Computed values

* amorphous SiO2 with 2.1 OSiMe3 and 2.1 OH per nm², O atom (in O4Ru; bonded to Ru; one of 2 alike) of reacted RuO4 (turned into CH3O4Ru (with CH3 from the slab, on Si)), adsorption density 0.69 nm⁻²: r2SCAN ΔSCF on r2SCAN+rVV10 geometries (remark: not checked against measurements; one small patch, and a learned potential made the glass; the surface is metastable, as it has a lower form; other products may be lower) core-level O 1s binding-energy shift (relative to O bonded to Ru in gaseous RuO4) -2.81 eV, initial-state part of the O 1s shift (relative to O bonded to Ru in gaseous RuO4) -1.49 eV, final-state (screening) part of the O 1s shift (relative to O bonded to Ru in gaseous RuO4) -1.32 eV
* zinc-blende CdTe (F-43m), H migration by the interstitial mechanism, path: the lowest for long-range travel, charge +1: HSE06 (remark: not checked against measurements) migration barrier 0.64 eV, migration volume (positive if pressure raises the barrier) -11.7 Å³, slope of the migration barrier with tensile biaxial strain in the (001) plane (minimum over orientations) 2 meV/%, slope of the migration barrier with tensile biaxial strain in the (001) plane (maximum over orientations) 56 meV/%, slope of the migration barrier with tensile strain under uniaxial stress along [110] (minimum over orientations) 1 meV/%, slope of the migration barrier with tensile strain under uniaxial stress along [110] (maximum over orientations) 54 meV/%
* (Y, Ta) co-doped BaTiO₃ perovskite (1 Y and 1 Ta on Ti sites per 8 f.u.), lowest-energy ordering found, stress-free Cm structure, pseudocubic setting with a ≤ b ≤ c, clamped single-domain response at 0 K: r2SCAN+rVV10 with PBEsol's Born charges and ε∞ (remark: this method missed its lab check; the cell is polar, so this may be a frozen ferroelectric's response) mean static permittivity 50.6, static permittivity along a 63.9, static permittivity along b 63.9, static permittivity along c 24.0
* Al-on-Ni antisite defect 1.4 Å under the Al-terminated (100) face of NiAl: RPBE on rescaled rev-vdW-DF2 geometries (remark: the same calculation in rev-vdW-DF2 missed its lab check on pure metals) segregation energy (from the like site 4.3 Å deep, negative if this site is favored) -0.11 eV